* scandium trialuminide (space group Pm-3m, No. 221), V_Sc–I complex, 3 Sc and 9 Al neighbouring I, after migration of one Al from its own sublattice to that of Sc, energy to create the vacancy included, I supplied by HI liberating H2, Sc removed to a pure Sc reservoir: r²SCAN+rVV10 on rescaled r²SCAN geometries (remark: not checked against measurements) solution energy without ZPE correction 5.44 eV, energy of solution corrected for zero-point vibrations using r2SCAN frequencies 5.45 eV
* amorphous SiBCN with 8 at.% H (Si28B24N54C8H10 model), reaction B-N + H2O → B-OH + H-N of one molecule with one B-N bond, at one 1.44 Å bond picked for a low product, with the attacked B bonded to 2 N and 1 C, and the leaving N to 1 H and 2 B at angles of 104° and 114° to the bond: PBE0-D3(BJ) on r²SCAN+rVV10 geometries (remark: barely checked against measurements; the glass is a bond-switching model; this glass's gap and easiest reactions may be those of defects; probably about 0.2 eV too low, to judge by coupled cluster on molecules) E_TS (vs. free gas + empty glass) 1.10 eV, E_a (from the molecule's lowest state next to the bond) 1.25 eV
* gaseous GeCl3(OSiH3), name: trichloro(siloxy)germane: ωB97M-V without VV10//ωB97X-D3(BJ) (remark: not checked against measurements) mean static electronic polarizability ⟨α⟩ 14.5 Å³
* wurtzite BeO with Mg on 50% of the cation sites, stress-free, one quasi-random Be24Mg24O48 cell: DFT (PBEsol) (remark: not checked against measurements) a 3.051 angstrom, c 4.548 angstrom
* N–P pair (neutral atoms, isolated), lowest state identified, atoms colliding head-on, vs. initial relative kinetic energy: scalar-relativistic LDA (remark: not checked against measurements) minimum internuclear distance at a collision energy of 1000 eV 0.3108 angstrom, minimum internuclear distance at a collision energy of 3000 eV 0.181 angstrom
* Ti substituted for Cu at the (211) twin boundary of θ-phase CuAl2, one solute per 0.74 nm² of boundary area: r2SCAN meta-GGA (remark: not checked against measurements; a lower, rearranged form isn't counted) solute segregation energy to the energetically preferred site from a substitutional site in bulk CuAl2 (negative if bound) -0.73 eV
* substitutional N on the O site in amorphous In-Zn-O (In:Zn = 1:1), 3-fold O site, pre-defect bonds to In of 2.08/2.12/2.15 Å: r2SCAN meta-GGA (remark: a learned potential made the glass; not checked against measurements, and a related check on crystals missed; the RPA puts such levels lower in energy; one site in one model; may include the glass's own relaxation; includes a lasting rearrangement of the glass) E_CBM - E(-/+) 0.65 eV
* Ru(0001) with 1.0 F/nm² on the terrace, etch step *Ru + *F → RuF(g) (the Ru is an adatom, and takes F from the terrace), 1.01 nm² slab cell: transition-state theory on rev-vdW-DF2//r²SCAN+rVV10 (remark: not checked against measurements; its electronic state is in doubt; the products lie above the transition state; the saddle may be that of another motion) log10 k for crossing the barrier at 25 °C (k in s⁻¹) 10.1, log10 k for crossing the barrier at 250 °C (k in s⁻¹) 11.2, log10 k for crossing the barrier at 600 °C (k in s⁻¹) 11.9
* Ru adatom defect in free-standing monolayer WS2 (2H phase): HSE06 hybrid DFT (remark: such sites, shapes and spins missed their lab check) net spin magnetic moment (q = +1) 3 μ_B, d_NN(Ru–S), q = +1 2.37 angstrom, Δz of Ru above the outermost atomic plane (q = +1) 1.45 angstrom, Bader charge on Ru (q = +1) 0.59 e, net spin magnetic moment (q = 0) 2 μ_B, d_NN(Ru–S), q = 0 2.27 angstrom
* bare rutile TiO2(110), etch step Br2(g) → Br (on 1 O) + Br (on 1 Ti) (Br2 breaking its Br-Br bond), 1.15 nm² cell: ωB97M-V//r²SCAN+rVV10 (remark: not checked against measurements; sensitive to the slab's thickness) E(TS) − E(adsorbed state) 1.10 eV, E_TS − E_separated reactants 0.39 eV, backward reaction barrier 0.77 eV, maximum energy climb along the reaction path, from any state to a later one 1.10 eV
* gas-phase dissociative electron attachment e⁻ + Et2S → CH3CHSCH2CH3⁻ + H, parent molecule: diethyl sulfide: PBE0-D3(BJ)//ωB97X-D3(BJ) (remark: not checked against measurements) E_th (thermochemical, 0 K) 3.37 eV
* Hf(NMe2)4 adsorbed on bare C54-TiSi2(001), coverage 0.64 per nm², intact: r²SCAN+rVV10 (remark: the thin slab distorts; the surface is metastable, as it has a lower form) minimum Hf-Si distance between adsorbate Hf and surface Si 2.85 angstrom, minimum N-Ti distance between adsorbate N and surface Ti 2.11 angstrom, largest Hf-N bond length change upon adsorption 0.315 angstrom, largest C-N bond length change upon adsorption 0.028 angstrom
* reaction Ni(CO)4* → Ni(CO)3* + CO* on Al/Ni-terminated NiAl(110) precovered with 4.3 C2H5 per nm², slab cell with a surface area of 0.94 nm²: optB88-vdW//rev-vdW-DF2 (remark: the same calculation in rev-vdW-DF2 missed its lab check on clean surfaces' barriers; the layer rearranges into a higher form than its reference, and a lower one may exist) E_a from the adsorbed reactant 0.93 eV, transition-state energy referenced to the vapour-phase reactant 0.62 eV
* GaP (space group F-43m), intrinsic stacking fault on (111), under 2% tensile biaxial strain in the plane: LDA on r²SCAN geometries (remark: not checked against measurements) fault energy per unit area 59.2 mJ/m²
* HZO (space group Cmmm, No. 65), Bi_Zr: HSE06 hybrid DFT (remark: spin-orbit coupling matters here, and is left out; the host's gap may be too narrow; this method missed its lab check) E(-/+) - E_VBM 2.08 eV, E_CBM - E(-/+) 3.23 eV
* (0001)-oriented β-Si3N4 with 6.0 NH2 and 6.0 NH surface species per nm², band of the antisymmetric N-H stretch of NH2 bonded to Si (2 modes per cell) at the reacting site after the step N-H* + Hf(NMe2)4 → N-Hf(NMe2)3* + HNMe2, 1.5 nm² per periodic cell: DFT (PBEsol) (remark: the product may have lower forms) average interatomic distance in the bonds that stretch 1.023 angstrom
* Si–N scission reaction between F⁻ and a water-solvated silicon nitride cluster (SiF3-NHSiH3), no further explicit waters, etchant at 1 mol/L, associative path: ωB97M-V/C-PCM//B3LYP-D4 (remark: this method missed its lab check; rough, as its top isn't a saddle; with so few waters the separated reactants lie too high, so the etchant seems too reactive; ωB97M-V's Si-N barriers are far below those from measured etch rates) effective activation Gibbs energy at 25 °C (maximum rise above the lowest preceding minimum, reactants included) 216.0 kJ mol⁻¹, log10 of the per-bond transition state theory rate in s⁻¹ at 25 °C in 1 M etchant -25.0
* the reaction CF2C(O)O* → CFC(O)O* + F* on Ir(111): harmonic transition-state theory on r²SCAN+rVV10//rev-vdW-DF2 (remark: the same calculation in rev-vdW-DF2 missed its lab check on barriers) log10(k_f/s⁻¹) at 200 °C 7.2, log10(k_f/s⁻¹) at 300 °C 8.3, log10(k_f/s⁻¹) at 400 °C 9.0, log10 k_b (s⁻¹ per site, unit coverages) at 300 °C 7.8
* an isolated pair of neutral As and Nb atoms, lowest electronic state found, head-on collision, by centre-of-mass energy: scalar-relativistic PBE0 (remark: not checked against measurements) minimum internuclear distance at a collision energy of 1000 eV 0.619 angstrom, minimum internuclear distance at a collision energy of 3000 eV 0.443 angstrom
* a 5-layer stack of WSe2 in AbA BaB AbA BaB AbA stacking, sites lettered from the bottom, anions in capitals: r²SCAN+rVV10 interlayer gap d between layers 1 and 2 from the bottom, measured between facing atomic planes 3.269 angstrom, interlayer gap d between layers 2 and 3 from the bottom, measured between facing atomic planes 3.262 angstrom, interlayer gap d between layers 3 and 4 from the bottom, measured between facing atomic planes 3.262 angstrom, interlayer gap d between layers 4 and 5 from the bottom, measured between facing atomic planes 3.269 angstrom
* magnesium and hafnium co-doped GaN, rocksalt phase, at 8.33% and 8.33% of the cation sites, respectively, zero stress, one Ga40Mg4Hf4N48 special quasirandom structure (SQS): HSE06 on r²SCAN+rVV10 geometries (remark: this method missed its lab check) calculated VBM–CBM gap (counting any defect levels) 2.44 eV
* clean TiN (100) facet, tricarbonyl(trimethylenemethane)ruthenium adsorbed on a full inhibitor layer of aniline (bound by aniline → C6H6N* + ½ H2; 4.5 per nm²), less one molecule per cell,, in-plane cell area 1.78 nm²: optB88-vdW//r²SCAN+rVV10 (remark: not checked against measurements) energy of molecular adsorption, with negative values meaning bound -0.57 eV
* OH-terminated amorphous Al2O3 (7.2 OH nm⁻²), reaction HfI4 → HfI3* + I*, in-plane cell area 1.11 nm²: ωB97M-V//r²SCAN+rVV10 (remark: not checked against measurements; one patch of a glass that a learned potential made; other bonds change too; the slab has a lower form) ΔE, separated reactants → adsorbed products -2.60 eV
* gas-phase dissociative electron attachment e⁻ + SnF4(PMe3) → SnF3(PMe3)⁻ (as loosely held pieces) + F: PBE0-D3(BJ)//ωB97X-D3(BJ) (remark: not checked against measurements) E_th (thermochemical, 0 K) 1.43 eV
* aqueous silicon–hydrogen bond oxidation in the Si(GeH3)2(OH)–H cluster model of SiGe with HO2⁻ as the oxidizing agent, 3 extra explicit H2O, [etchant] = 1 M, multistep oxidation pathway: ωB97M-V/SMD//B3LYP-D4 (remark: this method missed its lab check) ΔG(separated reactants → reactant complex) at 25 °C -14.4 kJ mol⁻¹, activation free energy from the separated reactants to the first transition state (Si–O bond formation) at 25 °C 18.9 kJ mol⁻¹, ΔG_IM relative to the sum of the isolated reactants (adduct intermediate, T = 25 °C) -4.7 kJ mol⁻¹, Gibbs free energy of the product complex relative to the separated reactants at 25 °C -439.7 kJ mol⁻¹
* hydroxylated β-Ga2O3(010) (5.8 terminal OH/nm², 5.8 bridging OH/nm²), C atom (in C9H24HfN3; bonded to 3 H and C; one of 3 alike) of the adsorbed product of the step O-H* + Hf(NEtMe)4 → O-Hf(NEtMe)3* + HNEtMe, coverage 0.73 × 10¹⁴ cm⁻²: r²SCAN+rVV10 (remark: the product may have lower forms) internuclear distance of the carbon-hydrogen bond 1.09 angstrom, carbon–carbon bond length 1.53 angstrom, height above the topmost non-hydrogen atom of the adsorbate-free surface 2.3 angstrom
* gas-phase reaction RuF3 + H2 → RuHF2 + HF: transition-state theory on CCSD(T)//PBE0-D3(BJ) (remark: not checked against measurements; oxidative addition wasn't searched) log10 k_eff (s⁻¹) per molecule at 100 Pa co-reactant pressure and 200 °C -0.8, log10 k_eff (s⁻¹) per molecule at 100 Pa co-reactant pressure and 300 °C 0.0, log10 k_eff (s⁻¹) per molecule at 100 Pa co-reactant pressure and 400 °C 0.6
* Ne–Se pair (neutral atoms, isolated), lowest state identified, atoms colliding head-on, vs. initial relative kinetic energy: scalar-relativistic ωB97M-V (remark: not checked against measurements) minimum internuclear distance at a collision energy of 1000 eV 0.440 angstrom, minimum internuclear distance at a collision energy of 3000 eV 0.2888 angstrom
* the gas-phase dissociative ionization e⁻ + Ru(CO)3(thf) → Ru(CO)3 + THF⁺ + 2 e⁻, thf: tetrahydrofuran: r²SCAN-D4//ωB97X-D3(BJ) (remark: not checked against measurements) E_th (thermochemical, 0 K) 10.25 eV
* amorphous 2:1:1 indium-gallium-zinc oxide, Zn atom (bonded to 4 O at 1.95 to 2.14 Å), defect-free, melt-quenched sample 6: r2SCAN meta-GGA (remark: such values missed their lab check; a learned potential made the glass) C_Q (e²qQ/h) of ⁶⁷Zn -13.2 MHz, electric field gradient asymmetry parameter 0.87
* single V atom on freestanding pristine monolayer InSe, at its adsorption site: r²SCAN+rVV10 QTAIM charge of V 0.85 e, nearest-neighbor V–Se distance 2.58 angstrom, nearest-neighbor V–In distance 2.85 angstrom
* BN (space group F-43m), C on N's site, charge 0, spin 1/2, about C3v symmetry, nucleus: B with 3 N at 1.53 to 1.54 Å and 1 C at 1.74 Å, 1.74 Å from the atom with the most spin: HSE06 hybrid DFT e²qQ/h for ¹¹B 1.26 MHz, asymmetry parameter η 0.00, spin density integrated over the atom's Voronoi cell 0.162 electrons, s-orbital spin population in the atom's PAW sphere 0.011 electrons, l = 1 component of the spin population in the atom's PAW sphere 0.114 electrons